DFT results

With TASK, we obtain for an O vacancy with added N near the interface of amorphous HfO2 on amorphous InGaZn4O7 (1.0 Å into the amorphous HfO2 from interface 1) (remark: one site in one model; includes a wider rearrangement of the stack; the same calculation in HSE06 missed its lab check) a +5/+2 CTL referenced to the VBM of amorphous InGaZn$_{4}$O$_{7}$ of 0.71 eV.

With rev-vdW-DF2, we obtain for SiH$_{2}$Cl$_{2}$ on CH$_{3}$O-covered, Si-terminated TaSi$_{2}$(10$\bar{1}$2) (CH$_{3}$O coverage 7.9 nm⁻²) (surface cell area 1.53 nm²) (remark: this method missed its lab check on clean surfaces; the surface itself rearranges; the layer rearranges into a lower form than its reference; an adsorbed state may be short-lived; it may split as it lands; the layer has a lower arrangement that the search missed; the search may have missed a lower arrangement of the layer; may include a further rebuilding of the surface) an E$_{ad}$ (negative = bound) of -0.33 eV.

With LAK on r2SCAN geometries, we obtain for an O atom (neighbours Zn at 1.93 Å (which has 2 O), Zn at 1.95 Å (4 O), Zn at 1.98 Å (4 O), Zn at 2.04 Å (4 O); 2.88 Å from the defect) at an O vacancy holding one H (charge -1; as H on metal; the missing O was bonded to 1 Ga and 3 Zn; nearest metals Zn at 1.5 Å, Ga at 1.7 Å, Zn at 2.0 Å, Zn at 2.3 Å and Ga at 3.4 Å) in amorphous In-Ga-Zn-O (In:Ga:Zn = 1:3:6) (remark: such values missed their lab check; a learned potential made the glass; metals trap two of the electrons, and in HSE06 such forms are almost never as stable as charge +1) a ¹⁷O quadrupole coupling C_Q (eQV_zz/h) of -2.45 MHz and an electric-field-gradient (EFG) asymmetry η of 0.67.

With DD-PBE0 on HSE06 geometries, we obtain for a Co$_{Y}$ center in cubic Y$_{2}$O$_{3}$ (charge +2, spin 3, on the Y site with 6 O at a mean 2.28 Å, about C1 symmetry, nucleus: O with 1 Co at 1.85 Å and 3 Y at 2.41 to 2.48 Å, 1.85 Å from the atom with the most spin) (remark: a lower, rearranged state exists) a ¹⁷O A$_{iso}$ of -13.5 MHz, a ¹⁷O anisotropic HFCC A$_{aniso}$ (A∥ = A$_{iso}$ + 2A_aniso) of -3.25 MHz, an electric quadrupole interaction constant eQV_zz/h of O-17 of -3.22 MHz and a N↑ − N↓ in the atom's Voronoi cell of 0.385 electrons.

Calculations on germanium interstitial in amorphous Si$_{4}$O$_{5}$N$_{2}$ (defect charge 0, energetically preferred site of each cell, arithmetic mean over cells) with r2SCAN (remark: not checked against measurements; a learned potential made the glass) yield a formation energy in the Ge-rich limit (bulk Ge reference) of 1.31 eV and a solution energy relative to an isolated Ge atom of -2.56 eV.

Calculations on an N atom (in C4H13N2Si; bonded to 2 C and Si) of the adsorbed product of the step SiH(NMe2)3 → SiH(NMe2)2* + NMe2* on bare wurtzite ZnO(10-10) (coverage 0.75 per nm²) with HSE06 ΔSCF on r2SCAN+rVV10 geometries (remark: its lab check passed, but had no case like this; the product may have lower forms) yield a binding energy E$_{b}$ of the nitrogen 1s level with respect to the vacuum level of the surface without adsorbates (calibrated to one measured line) of 404.60 eV.

Calculations on the etch step (*Ge)GeF3 + Br(g) → *Ge• + GeBrF3(g) (Br• breaking the last Ge-Ge back bond; once the site has reacted with 2 F2) on Ge(110) capped by a monolayer of F, one on each topmost Ge (1.36 nm² surface cell) with HSE06-D3(BJ)//r2SCAN+rVV10 with a ωB97M-V cluster correction (remark: not checked against measurements; other bonds change too) yield an E$_{des}$ of the gaseous product of 0.49 eV.

Calculations on polar orthorhombic (Pca21) Hf$_{0.5}$Zr$_{0.5}$O$_{2}$ with Lu on 6.25% of the cation sites and compensating vacancies on 1.56% of the O sites (ε = +2% (biaxial), (111) film, Hf$_{15}$Zr$_{15}$Lu$_{2}$O$_{63}$ SQS supercell, uniform P reversal along the tetragonal-mediated path) with LDA (remark: not checked against measurements) yield a switching barrier E$_{b}$ of 28.5 meV per formula unit, a reaction energy of polarization switching, E$_{final}$ − E$_{initial}$, without dopant rearrangement of 6.3 meV per formula unit and a P$_{s}$ = ΔP/2 along the c axis of 47.0 μC/cm2.

Calculations on the band of the bend of OH bonded to Si (mixed with the motion of the slab's own bonds; the lower in wavenumber of 2 such; one mode per cell) at the reacting site after the step O-SiMe3* + ZnEt2 → O-ZnEt* + SiMe3Et (earlier: SiMe3(NMe2) binds at O-H and loses NMe2 as HNMe2) on α-cristobalite SiO$_{2}$(101) surface with 4.9 single silanol groups per nm² (cell area 1.6 nm²) with PBEsol (remark: such values missed their lab check in r2SCAN+rVV10; the product may have lower forms; less sure, as it couples to atoms that were held) yield a harmonic frequency ω of 847 1/cm.

Calculations on H_i at the SiO$_{2}$/Al$_{0.25}$Ga$_{0.75}$N interface for both polarities of Al$_{0.25}$Ga$_{0.75}$N (1.0 Å on the a-SiO$_{2}$ side of interface 1, Al$_{0.25}$Ga$_{0.75}$N(0001) metal face, +1 state bonded to 1 O, -1 state bonded to 1 Ga) with HSE06 (remark: one site in one model; the H stays a proton, with its electrons on the stack's own atoms; this method missed its lab check) yield an effective correlation energy U (negative for negative-U behavior), charge state 0 of -1.47 eV.

Calculations on the band of the skeletal bend at Mo bonded to five F and two O (mixed with the skeletal bend at Hf bonded to F and six O; the higher in wavenumber of 2 such; one mode per cell) at the reacting site after the step O-H* + MoF6 → O-MoF5* + HF on hydroxylated m-HfO$_{2}$($\bar{1}$11) with 2.3 terminal and 2.3 bridging OH groups per nm² (cell area 1.3 nm²) with r2SCAN+rVV10 (remark: not checked against measurements; other bonds also changed, which the equation doesn't show; the product may have lower forms; less sure, as it couples to atoms that were held) yield a surface-normal component of the infrared intensity per cell of 16 km/mol.

Calculations on C$_{O}$-Ga$_{Al}$ in α-Al$_{2}$O$_{3}$ [R$\bar{3}$c] (charge +3, C1 symmetry, atom: the defect's C, with 2 O, 1 Ga and 2 Al as neighbours) with r2SCAN yield a highest single-atom vibrational wavenumber with all other atoms frozen of 901 1/cm, an Einstein wavenumber along the intermediate principal axis (all other atoms fixed) of 778 1/cm and a single-atom vibrational frequency in the softest direction with all other atoms frozen of 581 1/cm.